Simulation summary

HSE06 predicts that V_O–Ga_Al in corundum (Al2O3) (charge +1, spin 1/2, about C1 symmetry, nucleus: Al with 5 O at 1.83 to 1.94 Å, 3.3 Å from the atom with the most spin) (remark: this charge is never the stable one; the isotropic part lacks core polarization) has an isotropic component of the aluminum-27 hyperfine interaction of 69.4 MHz and a ²⁷Al dipolar hyperfine coupling b (A∥ = a_iso + 2b) of 8.36 MHz.

r2SCAN predicts that a V_O–2H complex near the Al2O3/GaN(0001) interface (4.8 Å inside the a-Al2O3 layer, measured from interface 1 with the Ga-face (0001) of GaN) (remark: one site in one model; shallow levels aren't counted; the passivant doesn't stay bonded at the defect; a nearby site is lower; a lower state of another sort isn't counted) has a stable charge state at the VBM of GaN of 4 e and a stable charge state for the Fermi level at the GaN conduction band minimum of 0.00 e.

RPBE//rev-vdW-DF2 gives Al(N(CH3)2)Cp adsorbed on Al-terminated Ni2Al3(10-11) (remark: the same calculation in rev-vdW-DF2 missed its lab check) a ΔE_form (ref. Al(s), CH4(g), NH3(g), H2(g)) of 7.89 eV.

r2SCAN+rVV10 predicts that the P21/c monoclinic phase of Hf0.75Zr0.25O2 with Ba dopants at 6.25% of cation sites and charge-neutralizing O vacancies at 3.12% of sites (zero external stress, random alloy modelled by one Hf23Zr7Ba2O62 SQS) (remark: not checked against measurements) has an E − E_Pca2_1 of -16.0 meV per formula unit.

r2SCAN on HSE06 geometries predicts that Mg on C's site next to a vacancy of C in C (Fd-3m) (charge -1, spin 3/2, about C2h symmetry, nucleus: C with 4 C at 1.49 to 1.55 Å, 1.49 Å from the atom with the most spin, mean of 4 alike) (remark: the ground state is unsure) has a spin density integrated over the atom's Voronoi cell of -0.006 electrons.

RPBE//rev-vdW-DF2 predicts that the surface reaction MoO2F2_ads → MoOF2_ads + O_ads on Mo(110) with 10.7 × 10¹⁴ cm⁻² of preadsorbed CO (simulation cell of 1.12 nm² in the surface plane) (remark: the layer rearranges into a higher form than its reference, and a lower one may exist; any barrier to entering the layer is left out) has an ETS relative to the gas-phase reactant of 1.49 eV.

PBEsol (partly with r2SCAN force constants) + T-matrix and Boltzmann transport gives Sb_Mg in MgO (-1 charge state, 1 × 10²⁰ defects per cm³, excluding phonon scattering by free carriers) (remark: the same calculation in r2SCAN missed its lab check on dopants that give free carriers; may not be converged in the phonon mesh) a LTC at 300 K with the defect modelled solely by its mass difference ΔM of 43.8 W/(m·K).

HSE06 gives Sb_Pb in galena (PbS) (remark: a further charge may be stable; this method missed its lab check) a highest thermodynamically stable charge state of 1 e and a lowest thermodynamically stable charge state of 0.00 e.